Computed values

Formula; Space group; System; Theory; Remark; Result
Ca2LaNbO6; R3; P atom occupying an O lattice site (next to 2 Ca, 1 La and 1 Nb), 1/18 substitution; LC-ωPBE; -; "calculated largest spacing between adjacent energy levels near the Fermi level 6.793 eV; calculated energy gap between occupied and unoccupied states 6.793 eV; net magnetic moment of the simulation cell (spin only) 1 μB; largest local spin magnetic moment μ_spin 0.574 μB"
TiCoAl4; Amm2; -; GGA-PBEsol; -; calculated Eg 0.00 eV
SrCaNI; P63mc; neutral Ca vacancy, vs. pure elements, 32 atoms/cell; r²SCAN; -; ΔEf 4.76 eV
InAl4PAs4; R3m; Ge atom occupying an As lattice site (site 3 of 4), 1/16 substitution; r2SCAN+rVV10; -; ΔE_sub 1.95 eV
MgLa2GeO6; R-3; Re atom occupying a Ge lattice site, 1/4 substitution; MACE-MPA-0 (machine-learned potential); -; ΔE_sub 1.85 eV
Nb2PtSi2; P4/mbm; -; r²SCAN; -; "lattice constant a 6.355 Å; c-axis length 3.742 Å"
TaH2; -; (111)-oriented film, ~10 Å thick, outermost H replaced by Cl; r²SCAN; -; DOS near EF (about ±0.2 eV) 0.346 states/eV per atom
LiSb3O4Cl2; Amm2; (110) surface plane, 7.5 Å thick layer; PBEsol+D3; -; E_vac − E_VBM 5.97 eV
cubic perovskite SrTiO3; -; In atom occupying a Sr lattice site, 1/8 substitution; r²SCAN; -; "net magnetic moment of the simulation cell (spin only) 1 μB; largest local spin magnetic moment μ_spin 0.469 μB"
2H-AgNiO2; P63/mmc; neutral O vacancy, supercell size: 32 atoms; r²SCAN; doubtful: the cells may differ in a second way, such as a distortion that only some of them made, so their differences needn't come from the stated change; largest host-atom relaxation distance 0.230 Å
K2SrCr2O8; R-3m; neutral Cr vacancy, supercell size: 26 atoms; r2SCAN+rVV10; doubtful: the cell's symmetry or starting geometry may have kept it from a lower structure; "net magnetic moment of the simulation cell (spin only) 6 μB; largest local spin magnetic moment μ_spin 1.504 μB"
CaSc2Zr3N6; P-1; neutral H interstitial defect, supercell size: 36 atoms; HSE; -; DOS near EF (about ±0.4 eV) 0.151 states/eV per atom
ordered Ba0.25Sr0.75O2; Fmmm; -; HSE; -; formation enthalpy -1.95 eV/atom
Zn4SSe2Te; Amm2; Al atom occupying a Zn lattice site (next to 2 Se and 2 Te), 1/16 substitution; r2SCAN-L; doubtful: it includes the strain energy of another functional's geometry; ΔE_sub 0.83 eV
In4Ga4As7Sb; Pm; neutral Ga vacancy (site 1 of 4), supercell size: 32 atoms; r²SCAN; -; "mean outward relaxation of the nearest neighbours around the defect -0.280 Å; largest host-atom relaxation distance 0.321 Å"
rhombohedral perovskite LaAlO3; -; W atom occupying a La lattice site, 1/8 substitution; GGA-PBEsol; -; ΔE_sub 9.34 eV
YRh2Zn3; P6/mmm; Ru atom occupying a Rh lattice site, 1/12 substitution; GGA-PBEsol; -; DOS near EF (about ±0.4 eV) 0.675 states/eV per atom
LaAg2Zn; R-3m; -; r2SCAN+D4; -; average volume per atom 22.3 Å³/atom
NiSe2; I41/amd; -; HSE; -; calculated Eg 0.00 eV
Heusler ScNi2Al; -; -; mBEEF; -; "DOS near EF (about ±0.2 eV) 0.553 states/eV per atom; mean magnitude of the group velocity on the Fermi surface 5.194 10⁵ m/s"
Cs2AgVS4; Fddd; Sn atom occupying a vanadium lattice site, dopant: Sn, 16.7%; GGA-PBEsol; -; "calculated largest spacing between adjacent energy levels near the Fermi level 1.392 eV; calculated energy gap between occupied and unoccupied states 0.000 eV"
ordered HfS1.5Se0.5; P-3m1; -; rev-vdW-DF2; -; formation enthalpy -1.65 eV/atom
A15 Cr3Pt; Pm-3n; Mn atom occupying a Pt lattice site, 1/8 substitution; vdW-DF2; doubtful: it includes the strain energy of another functional's geometry; ΔE_sub -0.27 eV
Sc3Co2Al4; P-6; Zn atom occupying an Al lattice site (8-fold site), 1/12 substitution; HSE; doubtful: the cells may be in different spin or electronic states, so their differences needn't come from the stated change; "DOS near EF (about ±0.4 eV) 0.309 states/eV per atom; spin polarization near the Fermi level -6.22 %; net magnetic moment of the simulation cell (spin only) 4.322 μB; largest local spin magnetic moment μ_spin 1.689 μB"